Computed values

When the C11b MoSi₂ (112)[11̄0] symmetric tilt GB with Mn on Mo sites (solute coverage of 1.22 nm⁻²) is calculated with RPBE (remark: not checked against measurements), the segregation energy at the most favorable site relative to the corresponding bulk MoSi₂ site, negative if segregating is -0.22 eV.